Task: estimate the transition-state theory on ωB97M-V//r²SCAN+rVV10 result for the reaction O-H* + Ti(NMe2)4 → O-Ti(NMe2)3* + HNMe2 (Ti(NMe2)4 = tetrakis(dimethylamido)titanium) at a full inhibitor layer of acetic acid (bound by AcOH + OH* → C2H3O2* + H2O; 3.4 per nm²), less one molecule per cell, on amorphous SiO₂ with 4.1 OH/nm² (1.45 nm² surface unit cell, gas-phase pressure of 10 Pa) (remark: not checked against measurements; from a constrained structure, not a true saddle; one patch of a glass that a learned potential made; the slab has a lower form; with estimated vibrations).
Answer: Arrhenius activation energy of the reaction from the adsorbed state (250 °C) 0.24 eV, log10 of the rate constant of the reaction from the adsorbed state in s⁻¹ (250 °C) 7.5, log10 of the reverse rate constant in s⁻¹ (250 °C) 2.2 and log10 of the reaction probability per collision (250 °C) -3.9

Task: estimate the transition-state theory on rev-vdW-DF2//r²SCAN+rVV10 result for the reaction Mo(NMe2)3* + H2 → MoH(NMe2)2* + HNMe2 on amorphous Al2O3 with 7.2 OH per nm², carrying the product of O-H* + Mo(NMe2)4 → O-Mo(NMe2)3* + HNMe2 (1.11 nm² cell, gas at 10 Pa) (remark: not checked against measurements; a spin crossing wasn't calculated; a structure isn't fully relaxed; its electronic state is in doubt; one patch of a glass that a learned potential made; the path was followed in a higher electronic state; the precursor's own reaction is doubtful; the slab has a lower form).
Answer: Arrhenius activation energy of the reaction from the adsorbed state (250 °C) 0.52 eV and log10 of the rate constant of the reaction from the adsorbed state in s⁻¹ (250 °C) 6.5

Q: What does transition-state theory on optB88-vdW//r²SCAN+rVV10 give for the reaction ethanedithiol → C2H5S2* + H* (by S-H scission; ethanedithiol = 1,2-ethanedithiol) on clean (111) facet of Cu (0.88 nm² surface unit cell, gas-phase pressure of 10 Pa) (remark: r2SCAN+rVV10 missed its lab check on sticking probabilities)?
A: The Arrhenius activation energy of the reaction from the adsorbed state (250 °C) is 0.30 eV, the log10 of the rate constant of the reaction from the adsorbed state in s⁻¹ (250 °C) is 10.0, the log10 of the reverse rate constant in s⁻¹ (250 °C) is 3.9 and the log10 of the reaction probability per collision (250 °C) is 0.0.

Task: estimate the transition-state theory on rev-vdW-DF2//r²SCAN+rVV10 result for the reaction Ru(dmbd)(CO)3 → Ru(dmbd)(CO)2* + CO* (Ru(dmbd)(CO)3 = tricarbonyl(2,3-dimethylbutadiene)ruthenium) at a full inhibitor layer of ethanol (bound by EtOH → C2H5O* + ½ H2; 6.7 per nm²) on bare TiN(100) (1.78 nm² cell, gas at 10 Pa) (remark: not checked against measurements; an unconfirmed saddle; with estimated vibrations).
Answer: Arrhenius activation energy of the reaction from the adsorbed state (250 °C) 2.10 eV, log10 of the rate constant of the reaction from the adsorbed state in s⁻¹ (250 °C) -8.4, log10 of the reverse rate constant in s⁻¹ (250 °C) 6.8 and log10 of the forward rate per site in s⁻¹, ignoring the reverse reaction (250 °C) -20.2

Task: estimate the transition-state theory on r²SCAN+rVV10 result for the reaction B2H6 → B2H6* (in which its B-H bond parts) on amorphous Si₃N₄ with surface densities of 4.3 NH₂ and 4.3 NH per nm² (1.16 nm² surface unit cell, gas-phase pressure of 10 Pa) (remark: this method missed its lab check on sticking probabilities; its edge-sharing tetrahedra may be unusually reactive; one patch of a glass that a learned potential made; the slab has a lower form).
Answer: Arrhenius activation energy of the reaction from the adsorbed state (250 °C) 0.10 eV, log10 of the prefactor of the reaction from the adsorbed state in s⁻¹ (250 °C) 11.6, log10 of the rate constant of the reaction from the adsorbed state in s⁻¹ (250 °C) 10.6 and log10 of the forward rate per site in s⁻¹, ignoring the reverse reaction (250 °C) 3.2

Q: What does transition-state theory on optB88-vdW//r²SCAN+rVV10 give for the reaction [C2H3O2]* + Hf(OtBu)4 → OtBu* + [C2H3O2]Hf(OtBu)3* (Hf(OtBu)4 = tetrakis(tert-butoxo)hafnium) at a full inhibitor layer of acetic acid (bound by AcOH + OH* → C2H3O2* + H2O; 6.7 per nm²) on amorphous HfO2 with 6.7 OH per nm² (1.19 nm² cell, gas at 10 Pa) (remark: not checked against measurements; crowded by its periodic images; from a constrained structure, not a true saddle; one patch of a glass that a learned potential made; other bonds change too; with estimated vibrations)?
A: The Arrhenius activation energy of the reaction from the adsorbed state (250 °C) is 2.15 eV, the log10 of the rate constant of the reaction from the adsorbed state in s⁻¹ (250 °C) is -7.6 and the log10 of the forward rate per site in s⁻¹, ignoring the reverse reaction (250 °C) is -13.4.

Task: estimate the transition-state theory on r²SCAN+rVV10 result for the reaction Si2H6 → SiH2(SiH3)* + H* on bare Si(100), with buckled dimers (p(2×2)) (1.18 nm² cell, gas at 10 Pa) (remark: this method missed its lab check on sticking probabilities; a lower path may exist).
Answer: Arrhenius activation energy of the reaction from the adsorbed state (250 °C) 0.07 eV, log10 of the prefactor of the reaction from the adsorbed state in s⁻¹ (250 °C) 11.3, log10 of the rate constant of the reaction from the adsorbed state in s⁻¹ (250 °C) 10.7, log10 of the reverse rate constant in s⁻¹ (250 °C) -3.9 and log10 of the forward rate per site in s⁻¹, ignoring the reverse reaction (250 °C) 4.2

Task: estimate the transition-state theory on optB88-vdW//r²SCAN+rVV10 result for the reaction [C2H5O]* + Ru(dmbd)(CO)3 → [C2H5O]Ru(dmbd)(CO)2* + CO (Ru(dmbd)(CO)3 = tricarbonyl(2,3-dimethylbutadiene)ruthenium) at a full inhibitor layer of ethanol (bound by EtOH → C2H5O* + ½ H2; 5.7 per nm²), less one molecule per cell, on clean (0001) facet of Ru (1.57 nm² surface unit cell, gas-phase pressure of 10 Pa) (remark: not checked against measurements; from a constrained structure, not a true saddle; the top may be a constrained point on the way into the layer; with estimated vibrations).
Answer: Arrhenius activation energy of the reaction from the adsorbed state (250 °C) 1.20 eV, log10 of the rate constant of the reaction from the adsorbed state in s⁻¹ (250 °C) 0.5, log10 of the reverse rate constant in s⁻¹ (250 °C) -3.4 and log10 of the reaction probability per collision (250 °C) -13.8

Q: What does transition-state theory on r²SCAN+rVV10 give for the reaction HfCl4 → HfCl3* + Cl* at a full inhibitor layer of 1,2,4-triazole (bound by triazole → C2H3N3*; 2.7 per nm²), less one molecule per cell, on clean (110) facet of W (1.48 nm² surface unit cell, gas-phase pressure of 10 Pa) (remark: not checked against measurements; an unconfirmed saddle; with estimated vibrations)?
A: The Arrhenius activation energy of the reaction from the adsorbed state (250 °C) is 0.17 eV, the log10 of the prefactor of the reaction from the adsorbed state in s⁻¹ (250 °C) is 13.1, the log10 of the rate constant of the reaction from the adsorbed state in s⁻¹ (250 °C) is 11.5, the log10 of the reverse rate constant in s⁻¹ (250 °C) is 12.4 and the log10 of the forward rate per site in s⁻¹, ignoring the reverse reaction (250 °C) is 4.1.

Q: What does transition-state theory on rev-vdW-DF2//r²SCAN+rVV10 give for the reaction Hf(NEtMe)4 → C12H31HfN4* + H* (by C-H scission; Hf(NEtMe)4 = tetrakis(ethylmethylamido)hafnium) on clean (110) facet of Mo (1.12 nm² surface unit cell, gas-phase pressure of 10 Pa) (remark: this method missed its lab check on sticking probabilities; crowded by its periodic images)?
A: The Arrhenius activation energy of the reaction from the adsorbed state (250 °C) is 0.32 eV, the log10 of the rate constant of the reaction from the adsorbed state in s⁻¹ (250 °C) is 10.3, the log10 of the reverse rate constant in s⁻¹ (250 °C) is 5.2 and the log10 of the reaction probability per collision (250 °C) is 0.0.